Calculated properties

Task: estimate the MACE-MPA-0 (machine-learned potential) result for TiCu2Zn (P4/mmm, #123).
Answer: E_form -0.11 eV per atom

Task: estimate the r²SCAN result for AlFeO3 (R3c, #161) (remark: not the ground state; doubtful: it includes the strain energy of another functional's geometry).
Answer: E_form -2.38 eV per atom

Task: estimate the SevenNet-0 (machine-learned potential) result for Co8Rh3 (C2/m, #12).
Answer: E_form 0.01 eV per atom

Q: What does r2SCAN+rVV10 give for Zr2TiTaS8 (P-3m1, #164)?
A: The E_form is -1.60 eV per atom.